Simulation summary

Compound; Symmetry; System; Method; Remark; Result
amorphous In-Ga-Zn-O (In:Ga:Zn = 5:1:6); -; "O atom (bonded to 2 In and 1 Ga; 3.94 Å from the defect) at an O vacancy holding one H (charge -1; as H on metal; the missing O was bonded to 2 In and 2 Zn; nearest metals Zn at 1.8 Å, In at 2.0 Å, Zn at 2.3 Å, In at 2.7 Å and In at 3.7 Å)"; r²SCAN; "such values missed their lab check; a learned potential made the glass; it may ionize in a larger cell; metals trap two of the electrons, and in HSE06 such forms are almost never as stable as charge +1"; "quadrupole coupling C_Q of ¹⁷O 3.38 MHz; field-gradient asymmetry η 0.64"
gas-phase reaction Hf(NMe2)3(OEt) → Hf(NMe2)3(OH) + C2H4; -; -; transition-state theory on r2SCAN-D4//PBE0-D3(BJ); not checked against measurements; "log10 of the high-pressure rate constant in s⁻¹ (200 °C) -16.0; log10 of the high-pressure rate constant in s⁻¹ (300 °C) -10.9; log10 of the high-pressure rate constant in s⁻¹ (400 °C) -7.2"
β-Si3N4(0001) with 6.0 NH2 and 6.0 NH per nm²; -; "N atom (in C6H20N4Ta; bonded to 2 C and Ta; one of 3 alike) of the adsorbed product of the step N-Ta(NMe2)4* + NH3 → N-Ta(NH2)(NMe2)3* + HNMe2 (earlier: Ta(NMe2)5 binds at N-H and loses NMe2 as HNMe2), coverage 0.67 per nm²"; r2SCAN ΔSCF on r2SCAN+rVV10 geometries; "not checked against measurements; the product may have lower forms"; "core-level N 1s binding-energy shift (relative to N bonded to 2 C and Ta in gaseous Ta(NMe2)5, the mean over its unlike such atoms) -0.88 eV; initial-state part of the N 1s shift (relative to N bonded to 2 C and Ta in gaseous Ta(NMe2)5, the mean over its unlike such atoms) -0.11 eV; final-state (screening) part of the N 1s shift (relative to N bonded to 2 C and Ta in gaseous Ta(NMe2)5, the mean over its unlike such atoms) -0.77 eV"
bare Ru(0001) versus methylated amorphous SiO₂ (SiOCH model) with 2.8 Si-CH₃ per nm² and 1.4 OH per nm²; -; "initial uptake of tricarbonyl(2,3-dimethylbutadiene)ruthenium after the inhibitor 3-hexyne (100 Pa; a full layer wherever it stays), 10 Pa precursor partial pressure"; transition-state theory on optB88-vdW//r2SCAN+rVV10 (no better than guessing on published processes); "r2SCAN+rVV10 missed its lab check on sticking probabilities; first steps on ideal surfaces, not a film's selectivity; one patch of a glass that a learned potential made; the slab may have a lower form; this approach missed its lab check on selectivity; uptake on Ru(0001) is rough; uptake on SiOCH may be too low"; log10 of the uptake rate on Ru(0001) over that on SiOCH (150 °C) -12.1
La in place of Hf at the 180° domain wall on (010) in polar orthorhombic (Pca21) Hf0.5Zr0.5O2; -; with the tetragonal pattern reversed and the polar layers in register, which is locally Pbca, cations ordered in planes that alternate along c, charge -1, defect at (0, 0, 0) of the non-polar parent's cell, one defect per 53 Å² of wall; HSE06 on r2SCAN+rVV10 geometries; "not checked against measurements; uncorrected for its images' field, which can attract the wall"; "binding energy to the wall (positive if they attract) 0.084 eV; size of its energy difference between the two domains 0.000 eV"
4H-carborundum; P6₃mc, #186; vacancy-vacancy pair (V_C–V_Si), 4H polytype, charge -3, spin 1/2, on the hexagonal site of C and the quasi-cubic site of Si, about Cs symmetry, nucleus: Si with 4 C at 1.87 to 1.89 Å, 3.03 Å from the atom with the most spin; HSE06; the isotropic part lacks core polarization; "isotropic ²⁹Si hyperfine coupling a -24.0 MHz; axial ²⁹Si hyperfine coupling b (A∥ = a + 2b) -1.92 MHz"
first transition state for Si-O bond breaking in aqueous etching of SiO₂ (cluster model Si(OSiH₃)₂(OH)-OSiH₃, H2O attack assisted by HF); -; "3 further explicit waters, etchant at 1 mol/L, associative path; at this point: Si-O forms"; B3LYP-D4/C-PCM; -; "Si-O distance (bond to the leaving group) 1.631 Å; magnitude of the imaginary frequency 105 cm-1; Si-O distance (forming bond) 2.300 Å; angle between the forming bond and the bond to the leaving group 81 degrees"
gas-phase ligand-exchange reaction TiF₄ + Al(CH₃)₃ → Ti(CH₃)F₃ + Al(CH₃)₂F; -; -; ωB97M-V//ωB97X-D3(BJ); not checked against measurements; "reaction enthalpy at 298 K -16.5 kJ/mol; Gibbs energy of reaction at 100 °C and 1 bar -25.3 kJ/mol; Gibbs energy of reaction at 200 °C and 1 bar -27.9 kJ/mol; Gibbs energy of reaction at 300 °C and 1 bar -30.6 kJ/mol; Gibbs energy of reaction at 400 °C and 1 bar -33.4 kJ/mol"
gas-phase electron-impact dissociative ionization e + FeCl₂(CO)₄ → FeCl(CO)₄⁺ + Cl + 2e; -; -; r2SCAN-D4//ωB97X-D3(BJ); "not checked against measurements; a ground state's spin is unsure"; thermochemical threshold energy at 0 K 10.73 eV
single interstitial Cu atom in a-CaMgSi₂O₆; -; total charge +1, EF halfway between the band edges, sample mean over cells with the metal at each cell's lowest-energy site; PBEsol on r2SCAN geometries; "not checked against measurements; a learned potential made the glass"; "solution energy (against bulk Cu) 1.06 eV; solution energy (against a free Cu atom) -3.01 eV"
HfAl₂O₅ glass; -; one He atom, lowest-energy solute site in one amorphous cell, centred 2.24 Å from the nearest atom of the solute-free host, minimum solute–host separation r(He–O) = 2.31 Å; r2SCAN+rVV10; "not checked against measurements; a learned potential made the glass"; "solution energy (from the free gas, negative if bound) 0.39 eV; zero-point correction to the solution energy 0.06 eV"
one Cu atom on free-standing monolayer 1H-WSe2 with a vacancy of one W and three of its Se neighbours (cut from the upper face); -; where it lands from above, in a periodic sheet of 77 atoms; r2SCAN+rVV10; -; "highest filled level relative to the vacuum (on the atom's side) -5.15 eV; lowest empty level relative to the vacuum (on the atom's side) -4.87 eV"